At the r²SCAN level, an In atom (bonded to 7 O; 3.81 Å from the defect) at an O vacancy holding one H (charge -1; as H on metal; the missing O was bonded to 4 In; nearest metals In at 1.8 Å, In at 1.9 Å, In at 2.1 Å, In at 2.8 Å and Ga at 3.7 Å) in amorphous In-Ga-Zn oxide (In:Ga:Zn = 5:1:3) (remark: not checked against measurements; a learned potential made the glass; it may ionize in a larger cell; metals trap two of the electrons, and in HSE06 such forms are almost never as stable as charge +1; without the cell's charged background, about 0.2 eV higher per unit of positive charge; with the core hole its sign may differ) shows an initial-state In 1s core-level binding energy shift relative to the In average in the defect-free film of 0.12 eV and an initial-state In 1s core-level shift (CLS) from the same atom's binding energy in the pristine structure of 0.04 eV. At the r²SCAN level, an In atom (neighbours O at 2.05, 2.11, 2.18 and 2.23 Å; H at 1.71 Å; nearest metal Ga at 3.21 Å; 1.71 Å from the defect) at an O vacancy holding one H (charge -1; as H on metal; the missing O was bonded to 2 In and 1 Ga; nearest metals In at 1.6 Å, Ga at 1.8 Å, In at 2.5 Å, Ga at 3.1 Å and Ga at 3.3 Å) in indium gallium oxide (amorphous, 1 In per 2 Ga) (remark: not checked against measurements; a learned potential made the glass; metals trap two of the electrons, and in HSE06 such forms are almost never as stable as charge +1; without the cell's charged background, about 0.2 eV higher per unit of positive charge; with the core hole its sign may differ) shows an initial-state In 1s core-level binding energy shift relative to the In average in the defect-free film of -0.50 eV and an initial-state In 1s core-level shift (CLS) from the same atom's binding energy in the pristine structure of -0.34 eV. At the r²SCAN level, an In atom (bonded to 4 O; to 5 O without the defect; 3.90 Å from the defect) at an O vacancy (charge 0; the missing O was bonded to 1 In, 1 Ga and 2 Zn; nearest metals Ga at 1.3 Å, Zn at 1.8 Å, Zn at 1.9 Å, In at 2.4 Å and In at 3.3 Å) in amorphous In-Ga-Zn oxide (In:Ga:Zn = 2:3:1) (remark: not checked against measurements; a learned potential made the glass; with the core hole its sign may differ) shows an initial-state In 1s core-level binding energy shift relative to the In average in the defect-free film of 0.27 eV and an initial-state In 1s core-level shift (CLS) from the same atom's binding energy in the pristine structure of -0.10 eV. At the r²SCAN level, an In atom (bonded to 6 O; 2.64 Å from the defect) at interstitial H (charge +1; as a hydroxyl; nearest metals Zn at 2.3 Å, Zn at 2.5 Å, Zn at 2.5 Å, In at 2.6 Å and Zn at 2.7 Å) in indium zinc oxide (amorphous, 1 In per 2 Zn) (remark: not checked against measurements; a learned potential made the glass; without the cell's charged background, about 0.2 eV higher per unit of positive charge; with the core hole its sign may differ) shows an initial-state In 1s core-level binding energy shift relative to the In average in the defect-free film of 0.11 eV and an initial-state In 1s core-level shift (CLS) from the same atom's binding energy in the pristine structure of 0.11 eV. According to r²SCAN, an In atom (bonded to 5 O and 1 H; to 5 O without the defect; 2.24 Å from the defect) at an O vacancy with one H 2.7 Å away (charge -1; as H on metal; the missing O was bonded to 1 In, 1 Ga and 1 Zn; the metals nearest to the vacant site are Ga at 1.6 Å, Zn at 1.7 Å, In at 2.3 Å, Zn at 3.2 Å and Zn at 3.7 Å) in amorphous 5:1:6 indium-gallium-zinc oxide (remark: not checked against measurements; a learned potential made the glass; it may ionize in a larger cell; metals trap two of the electrons, and in HSE06 such forms are almost never as stable as charge +1; without the cell's charged background, about 0.2 eV higher per unit of positive charge; with the core hole its sign may differ) has an initial-state In 1s core-level binding energy shift relative to the In average in the defect-free film of -0.39 eV and an initial-state In 1s core-level shift (CLS) from the same atom's binding energy in the pristine structure of -0.02 eV. According to r²SCAN, an In atom (bonded to 5 O; 2.60 Å from the defect) at interstitial H (charge +1; as a hydroxyl; nearest metals Zn at 2.5 Å, In at 2.6 Å, In at 2.6 Å, In at 3.3 Å and Zn at 3.4 Å) in amorphous 4:1:1 indium-gallium-zinc oxide (remark: not checked against measurements; a learned potential made the glass; without the cell's charged background, about 0.2 eV higher per unit of positive charge; with the core hole its sign may differ) has an initial-state In 1s core-level binding energy shift relative to the In average in the defect-free film of -0.33 eV and an initial-state In 1s core-level shift (CLS) from the same atom's binding energy in the pristine structure of 0.05 eV. According to r²SCAN, an In atom (with a share of the trapped electrons; neighbours O at 2.16, 2.18, 2.25, 2.39 and 2.46 Å; nearest metal In at 2.81 Å; 3.01 Å from the defect) at interstitial H (charge -1; as a hydroxyl; nearest metals Ga at 2.4 Å, In at 2.5 Å, In at 2.6 Å, In at 2.6 Å and In at 2.9 Å) in indium gallium oxide (amorphous, 2 In per 1 Ga) (remark: not checked against measurements; a learned potential made the glass; it may ionize in a larger cell; metals trap two of the electrons, and in HSE06 such forms are almost never as stable as charge +1; without the cell's charged background, about 0.2 eV higher per unit of positive charge; with the core hole its sign may differ) has an initial-state In 1s core-level binding energy shift relative to the In average in the defect-free film of 0.27 eV and an initial-state In 1s core-level shift (CLS) from the same atom's binding energy in the pristine structure of 0.23 eV. According to r²SCAN, an In atom (bonded to 5 O; 3.20 Å from the defect) at an O vacancy (charge +2; the missing O was bonded to 2 In, 1 Ga and 1 Zn; nearest metals In at 2.5 Å, Zn at 2.5 Å, In at 2.6 Å, Ga at 3.1 Å and Ga at 3.1 Å) in amorphous 3:2:1 indium-gallium-zinc oxide (remark: not checked against measurements; a learned potential made the glass; without the cell's charged background, about 0.2 eV higher per unit of positive charge; with the core hole its sign may differ) has an initial-state In 1s core-level binding energy shift relative to the In average in the defect-free film of -0.10 eV and an initial-state In 1s core-level shift (CLS) from the same atom's binding energy in the pristine structure of -0.24 eV.